Calculated properties

GaAlPAs [P3m1], +0.5% biaxial strain in the (0001) plane; DFT (PBEsol); strain normal to the (0001) plane -0.224 %
Sc₂InAlO₆ (scandium indium aluminum oxide) [R3], ε_biax = +1% in the (0001) plane; DFT (PBE); strain normal to the (0001) plane -0.804 %
hexagonal perovskite cesium magnesium trichloride, ε_biax = -1.5% in the (0001) plane; DFT (PBE); strain normal to the (0001) plane 0.244 %
wurtzite SiGe [P63mc], +3% biaxial strain in the (0001) plane; DFT (PBEsol); strain normal to the (0001) plane -0.852 %
EuPbSeTe [R3m], ε_biax = +0.75% in the (0001) plane; DFT (PBEsol); strain normal to the (0001) plane -0.837 %
WPtS₄ (tungsten platinum sulfide) [P6̄m2], ε_biax = +2% in the (0001) plane; PBE+D3(BJ); strain normal to the (0001) plane -1.363 %
2H β-gallium(II) selenide, ε_biax = +2% in the (0001) plane; PBE+D3(BJ); strain normal to the (0001) plane -1.144 %
GaAlO₃ (gallium aluminum oxide) [R3c], ε_biax = +1.2% in the (0001) plane; DFT (PBEsol); strain normal to the (0001) plane -0.741 %
Mg₃SeTe₂ [P3m1], ε_biax = -0.5% in the (0001) plane; DFT (PBEsol); strain normal to the (0001) plane 0.421 %
Nb₅MoN₆ (niobium molybdenum nitride) [P6̄m2], ε_biax = -2% in the (0001) plane; DFT-LDA; strain normal to the (0001) plane 1.251 %
intermetallic RuCo₃ [R3̄m], ε_biax = -2% in the (0001) plane; DFT (PBEsol); strain normal to the (0001) plane 1.119 %
epsilon-Fe2N-type tungsten semicarbide, ε_biax = +1.5% in the (0001) plane; DFT (r2SCAN); strain normal to the (0001) plane -1.499 %
La5Pb3 [P63/mcm], -1.2% biaxial strain in the (0001) plane; DFT (r2SCAN); strain normal to the (0001) plane 1.082 %
intermetallic AgAl [P6̄m2], ε_biax = +1.6% in the (0001) plane; DFT-LDA; strain normal to the (0001) plane -1.544 %
BiSb₃Te₆ [R3m], ε_biax = +1% in the (0001) plane; PBE+D3(BJ); strain normal to the (0001) plane -1.076 %
Al₃NPAs [P3m1], ε_biax = -0.8% in the (0001) plane; DFT (PBEsol); strain normal to the (0001) plane 0.588 %
TaTi3Se8 [P-3m1], +1.2% biaxial strain in the (0001) plane; PBE+D3(BJ); strain normal to the (0001) plane -0.599 %
Pd₃PtAl₃Ge (palladium platinum aluminum germanide) [R3], ε_biax = +1.6% in the (0001) plane; DFT (PBEsol); strain normal to the (0001) plane -1.370 %
BiNb₂SbS₄ [P3̄m1], ε_biax = +0.5% in the (0001) plane; DFT (PBE); strain normal to the (0001) plane -0.157 %
Ge₂C₃ [R3m], ε_biax = -1% in the (0001) plane; rVV10; strain normal to the (0001) plane 0.227 %
Zn2SeTe [R3m], +2.4% biaxial strain in the (0001) plane; DFT (PBEsol) (remark: doubtful); strain normal to the (0001) plane -1.480 %
Pd3Ni3GeSi2 [P-6], +0.8% biaxial strain in the (0001) plane; DFT (PBEsol); strain normal to the (0001) plane -1.145 %
LiCaGaAs₂ (lithium calcium gallium arsenide) [P3m1], ε_biax = -1.2% in the (0001) plane; DFT (PBEsol); strain normal to the (0001) plane 0.684 %
intermetallic IrAl₅Cu [P6̄m2], ε_biax = +4.5% in the (0001) plane; DFT (PBE); strain normal to the (0001) plane -3.914 %
ordered Ga₀.₈Al₀.₂P [R3m], ε_biax = -1.5% in the (0001) plane; DFT-LDA; strain normal to the (0001) plane 0.757 %
HfMoSeTe3 [P3m1], +1% biaxial strain in the (0001) plane; rev-vdW-DF2; strain normal to the (0001) plane -0.898 %
TaSiC₂ [P3m1], ε_biax = +3% in the (0001) plane; DFT (PBEsol); strain normal to the (0001) plane -2.384 %
ScInO₃ (scandium indium oxide) [R32], ε_biax = -1.5% in the (0001) plane; DFT (PBE); strain normal to the (0001) plane 1.465 %
Ni6AuCu2Sn3 [P-3m1], +1% biaxial strain in the (0001) plane; DFT (PBEsol); strain normal to the (0001) plane -0.695 %
Ti₃Co₃GeSi₂ [P6̄2m], ε_biax = +0.8% in the (0001) plane; DFT (PBE); strain normal to the (0001) plane -0.762 %
ordered Sc₀.₅Al₀.₅N [P3m1], ε_biax = -1.5% in the (0001) plane; DFT (PBE); strain normal to the (0001) plane 1.723 %
HfMoSi2C4 [P3m1], -1% biaxial strain in the (0001) plane; DFT (r2SCAN); strain normal to the (0001) plane 0.549 %